DFT results

Within r2SCAN+rVV10 and r2SCAN, Ag₂GeSe₂S (Cmc2₁, #36) (remark: signs depend on the cell's orientation) is found to have a piezoelectric modulus e15 of -0.20 C m⁻², a piezoelectric modulus e24 of -0.10 C m⁻², a piezoelectric modulus e31 of -0.17 C m⁻², a piezoelectric modulus e32 of -0.24 C m⁻² and a piezoelectric modulus e33 of -0.09 C m⁻². Within r²SCAN, Th₃P₄ (I4̄3d, #220) (remark: signs depend on the cell's orientation) is found to have a piezoelectric modulus e14 of -0.49 C m⁻². Within r²SCAN, Ga2SiSe (I-42d) (remark: signs depend on the cell's orientation) is found to have a piezoelectric modulus e14 of 0.40 C m⁻² and a piezoelectric modulus e36 of 0.39 C m⁻². Na₄SnO₃ (Cc, #9) was studied in r²SCAN (remark: signs depend on the cell's orientation), where its piezoelectric modulus e11 equals -0.27 C m⁻², its piezoelectric modulus e12 equals -0.02 C m⁻², its piezoelectric modulus e13 equals -0.20 C m⁻², its piezoelectric modulus e15 equals 0.16 C m⁻², its piezoelectric modulus e24 equals 0.15 C m⁻² and its piezoelectric modulus e26 equals 0.03 C m⁻². Within r2SCAN+rVV10 and r2SCAN, NH₄BAsO₄F (Cc, #9) (remark: signs depend on the cell's orientation) is found to have a piezoelectric modulus e31 of 0.09 C m⁻², a piezoelectric modulus e32 of 0.02 C m⁻², a piezoelectric modulus e33 of 0.18 C m⁻² and a piezoelectric modulus e35 of 0.04 C m⁻². Within r2SCAN and HSE06, K₂Cu(CO₃)₂ (Fdd2, #43) (remark: signs depend on the cell's orientation) is found to have a piezoelectric modulus e15 of -0.11 C m⁻², a piezoelectric modulus e24 of -0.13 C m⁻², a piezoelectric modulus e31 of 0.02 C m⁻², a piezoelectric modulus e32 of 0.42 C m⁻² and a piezoelectric modulus e33 of -0.08 C m⁻². CaCu₂GeS₄ (I4̄2m, #121) was studied in r²SCAN (remark: signs depend on the cell's orientation), where its piezoelectric modulus e14 equals -0.32 C m⁻² and its piezoelectric modulus e36 equals -0.81 C m⁻². B₄C (Cm, #8) was studied in r²SCAN (remark: signs depend on the cell's orientation), where its piezoelectric modulus e31 equals -0.02 C m⁻², its piezoelectric modulus e32 equals 0.13 C m⁻², its piezoelectric modulus e33 equals 0.05 C m⁻² and its piezoelectric modulus e35 equals -0.10 C m⁻². BiScSe₃ (R3m, #160) was studied in r2SCAN+rVV10 and r2SCAN (remark: signs depend on the cell's orientation), where its piezoelectric modulus e15 equals 0.31 C m⁻², its piezoelectric modulus e22 equals 0.71 C m⁻², its piezoelectric modulus e31 equals 0.47 C m⁻² and its piezoelectric modulus e33 equals 0.67 C m⁻². LiNbO3-type MgTiO₃ was studied in r²SCAN (remark: signs depend on the cell's orientation), where its piezoelectric modulus e15 equals 2.28 C m⁻², its piezoelectric modulus e22 equals 0.90 C m⁻², its piezoelectric modulus e31 equals 0.55 C m⁻² and its piezoelectric modulus e33 equals 2.03 C m⁻². Zn₂Sn₂SbP₃ (C2, #5) was studied in r2SCAN+rVV10 and r2SCAN (remark: signs depend on the cell's orientation), where its piezoelectric modulus e14 equals 0.01 C m⁻², its piezoelectric modulus e16 equals -0.03 C m⁻², its piezoelectric modulus e21 equals -0.06 C m⁻², its piezoelectric modulus e22 equals 0.00 C m⁻², its piezoelectric modulus e23 equals 0.00 C m⁻² and its piezoelectric modulus e25 equals 0.04 C m⁻². Within r2SCAN+rVV10 and r2SCAN, KPrSiS₄ (P2₁, #4) (remark: signs depend on the cell's orientation) is found to have a piezoelectric modulus e14 of -0.01 C m⁻², a piezoelectric modulus e16 of -0.05 C m⁻², a piezoelectric modulus e21 of 0.17 C m⁻², a piezoelectric modulus e22 of 0.77 C m⁻², a piezoelectric modulus e23 of -0.04 C m⁻² and a piezoelectric modulus e25 of -0.02 C m⁻².